First-principles data

According to r2SCAN+rVV10, orthorhombic AuSbS3 (Pnma) has an atomic volume of 22.5 Å³ per atom.

At the r2SCAN level, hexagonal V7CrGa4N4 (P6_3mc) shows an atomic volume of 11.6 Å³ per atom.

According to r2SCAN+rVV10, tetragonal ordered Mg0.5Zn0.5Sb (P4_2/mmc) has an atomic volume of 32.1 Å³ per atom.

At the r2SCAN+rVV10 level, Pd5As3 (Amm2) shows an atomic volume of 16.1 Å³ per atom.

According to r2SCAN, orthorhombic Ba2MgTeS2 (Pnma) has an atomic volume of 31.1 Å³ per atom.

According to r2SCAN, CuIn2Ge2N5 (Cmc21) has an atomic volume of 12.8 Å³ per atom.

According to r2SCAN, trigonal Hf2TaC (P-3m1) has an atomic volume of 16.8 Å³ per atom.

According to r2SCAN, rhombohedral Ca2ZrO3 (R-3) has an atomic volume of 13.7 Å³ per atom.

At the r2SCAN level, AlTh2ON3 (I4mm) shows an atomic volume of 13.1 Å³ per atom.

At the r2SCAN level, rhombohedral Mg2Nb3W5 (R-3m) shows an atomic volume of 17.0 Å³ per atom.

According to r2SCAN+rVV10, monoclinic AuAl2TiS5 (Pm) has an atomic volume of 19.2 Å³ per atom.

According to r2SCAN, In4AlN5 (Cmc21) has an atomic volume of 14.4 Å³ per atom.

At the r2SCAN level, Pd3C2 (P-31m) shows an atomic volume of 13.3 Å³ per atom.

At the r2SCAN level, tetragonal Li3Y2InF12 (I4_1/a) shows an atomic volume of 11.6 Å³ per atom.

According to PBEsol, Y4InN5 (I4/m) has an atomic volume of 14.0 Å³ per atom.

At the r2SCAN level, orthorhombic Y2HfSi (Pbcm) shows an atomic volume of 25.2 Å³ per atom.

According to r2SCAN+rVV10, triclinic MgCO3·5H2O (P-1) has an atomic volume of 7.5 Å³ per atom.

At the r2SCAN level, BaAg4O3 (Cmcm) shows an atomic volume of 17.9 Å³ per atom.

At the r2SCAN level, monoclinic BaIn2ZrSe6 (C2/c) shows an atomic volume of 30.6 Å³ per atom.

According to r2SCAN+rVV10, tetragonal Cs2TlIn2 (I4/mmm) has an atomic volume of 39.2 Å³ per atom.

According to r2SCAN, triclinic Cu2RuO4 (P-1) has an atomic volume of 11.2 Å³ per atom.

According to r2SCAN, orthorhombic MgNiAl5 (Cmcm) has an atomic volume of 16.2 Å³ per atom.

At the r2SCAN level, Tm8Te (P-62m) shows an atomic volume of 29.5 Å³ per atom.

According to r2SCAN+U, monoclinic LiNi2O(PO4) (Cc) has an atomic volume of 10.2 Å³ per atom.